Compound & Space group & Case & Functional & Remark & Result \\
\hline
EtOH adsorbed on a free monolayer of MoS2 & - & adsorbed without dissociation, 0.72/nm² & r2SCAN+rVV10 & - & net Bader charge on the adsorbate 0.00 e; vacuum level shift on adsorption -0.08 eV \\
gas-phase reaction Sn(NH2)4 → Sn(NH2)3 + NH2 & - & - & r2SCAN-D4//PBE0-D3(BJ) & not checked against measurements & bond dissociation enthalpy at 298 K 273.3 kJ/mol \\
gas-phase ion-pair formation e⁻ + ZnMe(OEt) → Zn(OEt)⁻ + CH3⁺ + e⁻ & - & - & CCSD(T)//ωB97X-D3(BJ) & not checked against measurements & thermochemical threshold energy at 0 K 11.38 eV \\
the gas-phase dissociative ionization e⁻ + InH(NMe3) → In(NMe3)⁺ + H + 2 e⁻ & - & - & ωB97M-V//ωB97X-D3(BJ) & not checked against measurements & thermochemical threshold energy at 0 K 7.39 eV \\
zinc-blende BP & F-43m & In on the B site (InB), neutral, defect concentration 1 × 10²⁰ cm⁻³ & HSE06 (partly with r2SCAN force constants) + T-matrix and Boltzmann transport & the same calculation in r2SCAN missed its lab check; from a small supercell, whose images affect the defect strongly & mean phonon-defect scattering rate from the force-constant change alone (1.5 THz) 0.053 ns⁻¹; mean phonon-defect scattering rate from the force-constant change alone (2 THz) 0.17 ns⁻¹; mean phonon-defect scattering rate from the force-constant change alone (3 THz) 0.94 ns⁻¹; mean phonon-defect scattering rate from the force-constant change alone (4 THz) 3.6 ns⁻¹; mean phonon-defect scattering rate from the force-constant change alone (6 THz) 97 ns⁻¹; mean phonon-defect scattering rate from the force-constant change alone (8 THz) 140 ns⁻¹ \\
gaseous IrCl2Br & - & name: bromodichloroiridium & CCSD(T)//ωB97X-D3(BJ) & not checked against measurements & vertical ionization energy 9.53 eV; vertical electron affinity 3.21 eV \\
the aqueous conversion of [Hf(C3H4O3)(OH)2(H2O)3] (pentagonal bipyramidal, singlet, ligand bound by 1 alcohol O and 1 carboxyl O) to [Hf(C3H4O3)(OH)2(H2O)2] (octahedral, singlet, ligand bound by 1 alcohol O and 1 carboxyl O) & - & balanced by liquid water; ligand, in any protonation state: L-lactate & PBE0-D3(BJ)/SMD//B3LYP-D4 with no outer waters & not checked against measurements & standard Gibbs energy change at 25 °C -20.3 kJ/mol \\
gas-phase dissociation AsH(NMe2) → As(NMe2) + H & - & - & B2GP-PLYP-D3(BJ)//ωB97X-D3(BJ) & not checked against measurements; a ground state's spin is unsure & bond dissociation energy at 0 K 2.84 eV \\
reaction of [Sn(OH)$_4$(H$_2$O)$_2$] with NO$_3$⁻ and H⁺ in water to give [Sn(NO$_3$)(OH)$_3$(H$_2$O)$_2$] and H$_2$O & - & ligand, in any protonation state: nitrate & ωB97M-V/C-PCM//B3LYP-D4 with no outer waters and a literature proton hydration energy & not checked against measurements, and ωB97M-V/SMD's mean absolute error on binding constants is 8.1 log units & log10 of the equilibrium constant at 25 °C 0.3 \\
O-deficient, Dy-doped monoclinic ZrO$_2$ (P21/c), 6.25% of cation sites holding Dy and 1.56% of O sites empty for charge neutrality & - & fully relaxed, single Zr$_{30}$Dy$_2$O$_{63}$ SQS & r2SCAN+rVV10 & not checked against measurements & energy relative to the polar Pca21 phase -24.9 meV per formula unit \\
gas-phase dissociation InCl3(NMe3) → InCl2(NMe3) + Cl & - & - & B2GP-PLYP-D3(BJ)//ωB97X-D3(BJ) & not checked against measurements & bond dissociation energy at 0 K 4.06 eV \\
amorphous multicomponent oxide with In, Ga and Zn cations in a mole ratio of 1:3:2 & - & In atom (with a share of the trapped electrons; neighbours O at 2.09, 2.17, 2.25 and 2.40 Å; nearest metal Zn at 2.67 Å; 3.27 Å from the defect) at interstitial H (charge -1; as a hydroxyl; nearest metals Ga at 2.4 Å, Zn at 2.6 Å, In at 2.9 Å, Zn at 3.0 Å and Zn at 3.0 Å) & HSE06 on r2SCAN geometries & such values missed their lab check, which had only other elements; a learned potential made the glass; metals trap two of the electrons, and in HSE06 such forms are almost never as stable as charge +1; includes a lasting rearrangement of the glass; the sign means little, as η is near 1 & quadrupole coupling C_Q of ¹¹⁵In -205 MHz; field-gradient asymmetry η 0.94 \\